First-principles data

With HSE, we obtain for a near-interface Ge dangling bond with two Si and one Ge back-bonds at SiO2 on strain-relaxed Si0.5Ge0.5(001) (0.9 Å into the Si0.5Ge0.5 from interface 1, total charge 0, reaction: Ge• + HCl → Ge-Cl + H) (remark: one path at one site in one model; the released atom ends up bonded, not free; an end point may not be fully relaxed; the path dips below its end; the products have a lower arrangement; not checked against measurements) an energy of the final state with respect to the neutral dangling bond plus free HCl of 0.76 eV. With HISS, we obtain for dangling bond on a silicon atom with two Si and one O nearest neighbors, in the vicinity of the HfO2/Si(001) interface (0.6 Å into the Si from interface 2, the lower (001) face of Si against HfO2, total charge 0, reaction: Si• + HCl → Si-Cl + H) (remark: one path at one site in one model; the released atom ends up bonded, not free; not checked against measurements) an energy of the final state with respect to the neutral dangling bond plus free HCl of -0.08 eV.